{"compound": "cubic Ca₆HfS₈", "space_group": "Fm-3m", "method": "r²SCAN", "bandgap pressure coefficient αP [meV/GPa]": -41.6, "calculated band gap volume deformation potential [eV]": 2.29, "calculated change in the smallest direct energy gap per unit volumetric strain [eV]": 2.29, "B [GPa]": 55.1}